Calculated properties

At the r²SCAN level, RaHfO3 [Pm-3m] shows an energy given off on taking up solid Si of 0.00 eV per Si atom and a mass that the first step takes up as Si of 0.0 %.